{"compound": "Se₄Ta₃", "space_group": "No. 12", "method": "r²SCAN", "N(EF) [per eV per atom]": 0.42}
{"compound": "Se₄TaZr", "space_group": "No. 10", "method": "r²SCAN+rVV10", "N(EF) [per eV per atom]": 0.35}
{"compound": "BaSb₂Sc₂", "space_group": "No. 139", "method": "r²SCAN+rVV10", "N(EF) [per eV per atom]": 0.53}
{"compound": "Ba2MgPt2Sn3", "space_group": "Cm", "method": "r²SCAN", "N(EF) [per eV per atom]": 0.39}
{"compound": "Nb2RhTe4", "space_group": "C2/m", "method": "r²SCAN", "N(EF) [per eV per atom]": 0.45}
{"compound": "AlBa₂Ge₄Mg₃", "space_group": "No. 115", "method": "r²SCAN", "N(EF) [per eV per atom]": 0.17}
{"compound": "MoNbW", "space_group": "No. 156", "method": "r²SCAN", "N(EF) [per eV per atom]": 0.45}
{"compound": "NiPtZn", "space_group": "No. 38", "method": "r²SCAN", "N(EF) [per eV per atom]": 0.50}
{"compound": "Nb3IrPt2", "space_group": "P4/mmm", "method": "r²SCAN", "N(EF) [per eV per atom]": 0.61}
{"compound": "CuGaTi₆", "space_group": "No. 123", "method": "r²SCAN", "N(EF) [per eV per atom]": 0.89}
{"compound": "Al₁₂Y₁₇", "space_group": "No. 217", "method": "r²SCAN", "N(EF) [per eV per atom]": 0.52}
{"compound": "InPt₂Y₂", "space_group": "No. 127", "method": "r²SCAN", "N(EF) [per eV per atom]": 0.59}